{"formula": "C14H8S2", "sg": "P21/c", "xc": "r2SCAN+D3(BJ)", "shear modulus (Hill average) [GPa]": 5.03, "Young's modulus (Hill average) [GPa]": 13.22, "Poisson's ratio (Hill average)": 0.315}
{"formula": "triclinic ordered Ir2Te1.25S1.75", "sg": "P1", "case": "(001) in-plane biaxial strain of +2.4%, no out-of-plane cell relaxation", "xc": "PET-MAD-S 1.6 (machine-learned potential)", "energy relative to the unstrained cell [meV/atom]": 22.78, "mean in-plane stress, positive in tension [GPa]": 7.465}
{"formula": "rhombohedral AsBiGe6", "sg": "R3m", "xc": "DFT (LDA)", "remark": "doubtful", "density of states within about 0.2 eV of the Fermi level [states/eV per atom]": 0.498}
{"formula": "rhombohedral Ta5W3", "sg": "R32", "case": "ε_[0001] = +2%, uniaxial", "xc": "DFT-r2SCAN", "volume [Å³ per atom]": 18}
{"formula": "Ru6Al4SiGe", "sg": "C2/m", "case": "+0.5% uniaxial strain along [100]", "xc": "DFT-r2SCAN", "calculated band gap [eV]": 0.0}
{"formula": "trigonal CaCl6CsSb", "sg": "P312", "xc": "PET-OMat-S (machine-learned potential)", "formation energy [eV per atom]": -1.9}
{"formula": "monoclinic LaN3W", "sg": "C2/m", "xc": "DFT-r2SCAN", "volume [Å³ per atom]": 16}
{"formula": "LiNiO6I", "sg": "P312", "xc": "TASK", "electron effective mass [electron masses]": 2.62}
{"formula": "orthorhombic Ga3SnY4", "sg": "Pmm2", "xc": "optPBE-vdW", "volume [Å³ per atom]": 25}
{"formula": "high quartz (O2Si)", "xc": "G0W0+BSE", "binding energy of the lowest direct exciton [eV]": 1.306, "refractive index at 589 nm with excitons": 1.488, "observed": "refractive index = 1.54 (high (β) quartz, at 589 nm, mean index, high-temperature form); O2Si (α-quartz, P3121): exciton binding energy = 0.6 eV (single crystal, approximate, absorption edge minus first exciton peak)"}
{"formula": "hexagonal AsAuCa", "sg": "P-6m2", "case": "ε_[1-100] = +1.2%, uniaxial", "xc": "MACE-MPA-0 (machine-learned potential)", "volume [Å³ per atom]": 23}
{"formula": "hexagonal Mo2NbTe6", "sg": "P-6m2", "xc": "r2SCAN+rVV10", "formation energy [eV per atom]": -0.4}
{"formula": "Mg3HgZn4Se8", "sg": "P3m1", "case": "-3% biaxial strain in the (0001) plane, other dimensions held", "xc": "DFT-HSE06", "calculated smallest direct gap [eV]": 1.596, "energy relative to the unstrained cell [meV/atom]": 19.68, "mean in-plane stress, positive in tension [GPa]": -4.306}
{"formula": "tetragonal Mo8Ta", "sg": "I4/mmm", "case": "(100) in-plane biaxial strain of +1%", "xc": "DFT-r2SCAN", "density of states within about 0.2 eV of the Fermi level [states/eV per atom]": 0.522, "energy relative to the unstrained cell [meV/atom]": 4.731, "mean in-plane stress, positive in tension [GPa]": 5.037}
{"formula": "rhombohedral HgMg3O7Zn3", "sg": "R3m", "xc": "SevenNet-0 (machine-learned potential)", "lowest optical phonon at the zone centre (negative if imaginary) [cm⁻¹]": 20.71}
{"formula": "Au2SnSb", "sg": "P4/mmm", "xc": "DFT-PBEsol", "remark": "without LO-TO splitting", "highest zone-center phonon [cm⁻¹]": 134}
{"formula": "trigonal Hf2Pt2S3Se5", "sg": "P3m1", "case": "ε_[1-100] = -2%, uniaxial", "xc": "rev-vdW-DF2", "remark": "doubtful: the gap is so narrow that the bands may be crossed or inverted", "calculated band gap [eV]": 0.1}
{"formula": "tetragonal HfPt2Y", "sg": "P4/mmm", "xc": "LDA (VWN)", "density of states within about 0.2 eV of the Fermi level [states/eV per atom]": 0.762, "mean Fermi velocity [10⁵ m/s]": 4.493}
{"formula": "tetragonal Pt3RuSi4Zr2", "sg": "P-4m2", "case": "at a pressure of 15 GPa", "xc": "DFT-r2SCAN", "lattice constant a [Å]": 3.829, "lattice constant c [Å]": 10.23, "density [g/cm³]": 10.87, "mean distance to the nearest neighbour [Å]": 2.443}
{"formula": "monoclinic CuNi2Zr2", "sg": "C2/c", "xc": "DFT-PBEsol", "volume [Å³ per atom]": 15}
{"formula": "tetragonal AuCs5O2Te", "sg": "P4/mmm", "case": "ε_[001] = +1.5%, uniaxial", "xc": "DFT-r2SCAN", "calculated smallest direct gap [eV]": 1.401}
{"formula": "monoclinic AlAs2Ga3P2", "sg": "Cm", "case": "at a pressure of 1 GPa", "xc": "DFT-r2SCAN", "lattice constant a [Å]": 12.99, "lattice constant b [Å]": 3.918, "lattice constant c [Å]": 6.781, "density [g/cm³]": 4.375, "mean distance to the nearest neighbour [Å]": 2.377, "shortest distance from Al to its first shell of neighbours [Å]": 2.380}
{"formula": "Al2Ga2BP5", "sg": "R3m", "case": "R3m order with 0% unlike pairs", "xc": "DFT-HSE06", "density [g/cm³]": 3.203, "mean distance to the nearest neighbour [Å]": 2.240, "lattice constant a [Å]": 3.736, "lattice constant c [Å]": 92.39}
{"formula": "tetragonal Nb2Ru3Ti2W", "sg": "I4mm", "xc": "DFT (LDA)", "calculated band gap [eV]": 0.0}
{"formula": "trigonal PtS2Se2Ti", "sg": "P-3m1", "case": "(11-20) in-plane biaxial strain of -2.25%", "xc": "r2SCAN+rVV10", "strain normal to the (11-20) plane [%]": 0.978}
{"formula": "monoclinic SSe3SnTi", "sg": "Cm", "xc": "HSE06+D3(BJ)", "density of states within about 0.2 eV of the Fermi level [states/eV per atom]": 0.130}
{"formula": "orthorhombic Ga4Pd", "sg": "Ccce", "xc": "DFT (LDA)", "remark": "doubtful", "density of states within about 0.2 eV of the Fermi level [states/eV per atom]": 0.326}
{"formula": "cubic BaH6Si", "sg": "Fm-3m", "xc": "DFT-PBEsol", "shear modulus (Hill average) [GPa]": 10.16, "Young's modulus (Hill average) [GPa]": 26.97, "elastic constant C11 [GPa]": 64.53, "elastic constant C12 [GPa]": 6.77, "elastic constant C44 [GPa]": 4.13}
{"formula": "cubic GaRu2Ti", "sg": "Fm-3m", "case": "lattice parameters set to TiCo2Ga values", "xc": "DFT-r2SCAN", "elastic constant C44 [GPa]": 172.7, "Poisson's ratio (Hill average)": 0.340, "longitudinal speed of sound in a polycrystal [km/s]": 7.465, "transverse speed of sound in a polycrystal [km/s]": 3.676, "elastic Debye temperature [K]": 534.4}
{"formula": "monoclinic C3Si7", "sg": "Cm", "xc": "v2-sregTM", "calculated band gap [eV]": 0.0}
{"formula": "orthorhombic BaCuZn2", "sg": "Cmcm", "case": "ε_[100] = +1.5%, uniaxial", "xc": "DFT-r2SCAN", "volume [Å³ per atom]": 23}
{"formula": "MnReB8", "sg": "P2/m", "xc": "DFT-r2SCAN", "density [g/cm³]": 7.008, "mean distance to the nearest neighbour [Å]": 1.812, "lattice constant a [Å]": 4.776, "lattice constant b [Å]": 2.954, "lattice constant c [Å]": 5.502, "β of the conventional cell [°]": 90.22}